Calculated properties

SnGe2Sb (I41/a)
functional: r²SCAN+rVV10
cell volume per atom: 28.0 Å³/atom

Ti4Fe3Pd4Sn4 (P-43m)
functional: r2SCAN meta-GGA
cell volume per atom: 16.5 Å³/atom

Cu2C (Cmmm)
functional: r2SCAN meta-GGA
cell volume per atom: 11.1 Å³/atom

CrIrSi2 (Pm-3m)
functional: r2SCAN meta-GGA
cell volume per atom: 12.1 Å³/atom

ZrNbWN5 (C2/m)
functional: r2SCAN meta-GGA
cell volume per atom: 13.4 Å³/atom

ZnMn2MoO6 (R3)
functional: r²SCAN+U+rVV10
cell volume per atom: 11.1 Å³/atom

Nb3Fe2Pd (Fd-3m)
functional: r2SCAN meta-GGA
cell volume per atom: 15.8 Å³/atom

RuSnSi2As5 (P-1)
functional: r²SCAN+rVV10
cell volume per atom: 22.1 Å³/atom